First-principles data

Formula & Space group & Case & Method & Remark & Result \\
\hline
Ba1 Cu1 Ge1 Sr1 & R3m & - & HSE06 & - & density of states N(E) averaged over approximately E_F ± 0.2 eV 0.533 states/eV per atom; mean carrier speed at the Fermi energy 3.247 10⁵ m/s \\
Pd3Pt3Cu2 & Immm & - & OFR2 & - & density of states N(E) averaged over approximately E_F ± 0.4 eV 1.220 states/eV per atom; ΔH_mix relative to Pt3Cu (P4/mmm) and Pd3Cu (P4/mmm) -21.60 meV/atom \\
Hf3VCN3 & Pmmm & - & GGA-PBEsol & doubtful & density of states N(E) averaged over approximately E_F ± 0.2 eV 0.400 states/eV per atom; max. atomic spin moment m_s 1.402 Bohr magnetons \\
Ge1 Hf2 O8 Ti1 & Cmmm & - & HSE06 & - & calculated direct band gap 3.381 eV \\
Cu1 In2 Li1 Te4 & I-42m & - & B3LYP & - & calculated band gap 1.32 eV \\
Mo2 Ta1 Ti1 & Cmmm & lattice parameters set to TaWMo2 values & GGA-PBEsol & - & calculated band gap 0.00 eV \\
GeBi2Te4 & R-3m & -1.5% uniaxial strain along [0001] & LDA & - & lowest zone-center optical phonon frequency (negative if imaginary) 34.93 cm^-1 \\
TiTa2C2 & Immm & - & GGA-PBEsol & - & Debye temperature derived from elastic moduli 471.8 K \\
As3 Ga2 In2 N1 & Cm & - & HSE06 & - & volume 21.9 Å³/atom \\
Al5 Co4 Pt1 & P4/mmm & - & optB88-vdW & - & density of states N(E) averaged over approximately E_F ± 0.2 eV 0.355 states/eV per atom \\
TiNbMoZn & P4mm & -3% uniaxial strain along [001] & GGA-PBEsol & - & density of states N(E) averaged over approximately E_F ± 0.2 eV 0.786 states/eV per atom; mean carrier speed at the Fermi energy 2.979 10⁵ m/s; ΔE vs. the undeformed cell 7.761 meV/atom; uniaxial stress (tension positive) -5.631 GPa \\
AlBNAs & Pmm2 & on the lattice of AlBNP & GGA-PBEsol & without LO-TO splitting & top zone-centre optical mode 821 cm^-1 \\